Ti2CO (I4_1/amd, No. 141), (110)-oriented surface, 7.5 Å thin film
functional: SCAN+rVV10
work function: 3.18 eV

Y5SiSe4 (I4/m), (100) surface, 13.6 Å film
functional: DFT-PBEsol
work function: 2.79 eV

ordered TiIn0.5Ga0.5 (P4/mmm, No. 123), (110)-oriented surface, 4.1 Å thin film
functional: DFT-HSE06
work function: 4.24 eV

BaPd2Ga (P63/mmc), (10-10) surface, 7.6 Å film
functional: DFT-PBEsol
work function: 3.21 eV

CuNb2Se6 (C2/m, No. 12), two-dimensional crystal, 2L
functional: rVV10
work function: 5.23 eV

ordered Ba0.5Ca0.5CuSi (P-3m1, No. 164), (11-20)-oriented surface, 6.1 Å thin film
functional: DFT-r2SCAN
work function: 2.97 eV

InAuAs2 (C2/m, No. 12), (010)-oriented surface, 5.5 Å thin film
functional: r2SCAN+SOC
work function: 3.93 eV

Ta3Mo2 (I4/mmm, No. 139), (110)-oriented surface, 9.1 Å thin film
functional: DFT-HSE06
work function: 4.78 eV

CoPt2 (I4/mmm, No. 139), (110)-oriented surface, 5.7 Å thin film
functional: GAM
work function: 5.00 eV

Zr2Fe3Si (P63/mmc), (10-10) surface, 8.5 Å film
functional: DFT-PBEsol
work function: 3.84 eV

WRh8 (I4/mmm), (100) surface, 8.1 Å film
functional: DFT-HSE06
work function: 4.22 eV

ordered HfAs0.5P0.5 (R3m, No. 160), (11-20)-oriented surface, 7.3 Å thin film
functional: DFT-r2SCAN
work function: 4.03 eV

In2AlN3 (P-3m1, No. 164), (10-10)-oriented surface, 5.4 Å thin film
functional: r2SCAN+D3(BJ)
work function: 5.13 eV

HfNb2Si2 (P4/mbm), (100) surface, 13.6 Å film
functional: vdW-DF-C09
work function: 3.86 eV

RuB (Immm, No. 71), (100)-oriented surface, 8.7 Å thin film
functional: DFT-HSE06
work function: 4.79 eV

TiZn (P4/mmm, No. 123), (101)-oriented surface, 13.5 Å thin film
functional: DFT (LDA)
work function: 4.57 eV

Ru4Rh3 (P6_3/m, No. 176), (0001)-oriented surface, 10.7 Å thin film
functional: DFT-PBEsol
work function: 5.26 eV

Rh8Ni (I4/mmm, No. 139), (001)-oriented surface, 5.6 Å thin film
functional: HISS
work function: 4.97 eV

Ba9Ga4 (I4/m, No. 87), (110)-oriented surface, 9.4 Å thin film
functional: DFT-r2SCAN
work function: 2.17 eV

CaLa2O2, (101) film, about 12 Å thick (on the ordered crystal's own axes), with Pr for the outermost La
functional: DFT-PBEsol
work function: 2.30 eV

TiRuIrAl (F-43m), (110) surface, 12.8 Å film
functional: DFT-PBEsol
work function: 4.61 eV

Y6Rh5Cu (Cmmm, No. 65), (010)-oriented surface, 21.5 Å thin film
functional: DFT (LDA)
work function: 3.13 eV

CoNi2Cu (P4/mmm, No. 123), (110)-oriented surface, 5.2 Å thin film
functional: DFT-PBEsol
work function: 4.96 eV

V6Au, (10-10)-oriented film, film thickness ~10 Å, {541}-oriented with respect to the parent cubic axes, Nb in place of the outermost V
functional: DFT-PBEsol
work function: 4.24 eV

UCuSb2 (P4/nmm), (101) surface, 7.8 Å film
functional: DFT (LDA)
work function: 4.54 eV

ScAuAgGa, (110) film, about 9 Å thick, with Zn for the outermost Ag
functional: DFT-HSE06
work function: 3.98 eV

RuIr (P-3m1, No. 164), (10-10)-oriented surface, 9.4 Å thin film
functional: DFT-r2SCAN
work function: 5.14 eV

CaScSe2 (P4/mmm, No. 123), (110)-oriented surface, 11.2 Å thin film
functional: DFT-PBEsol
work function: 2.71 eV

Pb5SnTe6 (C2/m, No. 12), (010)-oriented surface, 6.8 Å thin film
functional: DFT-PBEsol
work function: 4.20 eV

RbKPtTe2 (Imm2, No. 44), (100)-oriented surface, 8.0 Å thin film
functional: DFT-r2SCAN
work function: 3.46 eV

Ti3Ta (Imm2, No. 44), (100)-oriented surface, 8.4 Å thin film
functional: DFT-PBEsol
work function: 3.54 eV

Ag3CuAl2, (110)-oriented film, with a thickness of about 9 Å, orientation given in the ordered crystal's own axes
functional: DFT-PBEsol
work function: 4.53 eV